## In$_2$Al$_2$NAs$_3$ [No. 160]
GGA-PBEsol results
volumetric mass density: 4.926 g/cm³
⟨d$_{NN}$⟩: 2.322 Å
unit cell dimension a: 3.941 Å
cell length c: 39.27 Å
mean distance d$_{avg}$ of the 4 nearest atoms from the N site: 2.204 Å

## Mg$_2$ScNbO$_6$ [No. 123]
r²SCAN results
volumetric mass density: 3.746 g/cm³
⟨d$_{NN}$⟩: 2.070 Å
unit cell dimension a: 3.950 Å
cell length c: 8.025 Å
mean distance d$_{avg}$ of the 12 nearest atoms from the Mg site: 2.814 Å

## tetragonal molybdenum digermanide
GGA-PBE results
volumetric mass density: 8.699 g/cm³
⟨d$_{NN}$⟩: 2.692 Å
unit cell dimension a: 3.334 Å
cell length c: 8.285 Å
mean distance d$_{avg}$ of the 10 nearest atoms from the Mo site: 2.730 Å
measured: density 8.91 g/cm³ (β, MoSi2 type, X-ray), a = 3.313, c = 8.195 Å (β, X-ray diffraction)

## VNb$_2$GeSi$_5$ [No. 107]
GGA-PBE results
volumetric mass density: 5.718 g/cm³
⟨d$_{NN}$⟩: 2.643 Å
unit cell dimension a: 3.261 Å
cell length c: 24.56 Å
mean distance d$_{avg}$ of the 10 nearest atoms from the Nb site: 2.710 Å

## HgZnO2 [P3m1]
GGA-PBEsol results
volumetric mass density: 8.752 g/cm³
⟨d$_{NN}$⟩: 2.019 Å
unit cell dimension a: 3.326 Å
cell length c: 17.71 Å
mean distance d$_{avg}$ of the 4 nearest atoms from the Hg site: 2.235 Å

## NaCl-type silver fluoride
GGA-PBE results
volumetric mass density: 6.676 g/cm³
⟨d$_{NN}$⟩: 2.508 Å
unit cell dimension a: 5.016 Å
mean distance d$_{avg}$ of the 6 nearest atoms from the Ag site: 2.508 Å
measured: density 7.076 g/cm³ (rock salt (B1)), a = 4.92 Å (rocksalt, 298 K)

## zinc selenide
GGA-PBEsol results
volumetric mass density: 5.348 g/cm³
⟨d$_{NN}$⟩: 2.442 Å
unit cell dimension a: 5.639 Å
mean distance d$_{avg}$ of the 4 nearest atoms from the Se site: 2.442 Å
measured: density 5.26 g/cm³ (theoretical density), a = 5.67 Å (cubic)

## Zr6TiTe2 [P-62m]
LDA results
volumetric mass density: 7.533 g/cm³
⟨d$_{NN}$⟩: 2.817 Å
unit cell dimension a: 7.675 Å
cell length c: 3.675 Å
mean distance d$_{avg}$ of the 6 nearest atoms from the Ti site: 2.644 Å

## CaF2-type PtGa$_2$
GGA-PBE results
remark: doubtful
volumetric mass density: 10.23 g/cm³

## VSnS3Se [P3m1]
PBE+D3(BJ) results
volumetric mass density: 4.708 g/cm³
⟨d$_{NN}$⟩: 2.501 Å
unit cell dimension a: 3.522 Å
cell length c: 11.32 Å
mean distance d$_{avg}$ of the 6 nearest atoms from the V site: 2.422 Å

## Lu$_2$CH$_2$ [No. 119]
r²SCAN results
volumetric mass density: 6.108 g/cm³
⟨d$_{NN}$⟩: 2.128 Å
unit cell dimension a: 4.067 Å
cell length c: 11.97 Å
mean distance d$_{avg}$ of the 5 nearest atoms from the Lu site: 2.202 Å

## ZnSiN2 [P-6m2]
PBE+D3(BJ) results
volumetric mass density: 4.367 g/cm³
⟨d$_{NN}$⟩: 1.813 Å
unit cell dimension a: 3.140 Å
cell length c: 5.411 Å
mean distance d$_{avg}$ of the 3 nearest atoms from the Si site: 1.813 Å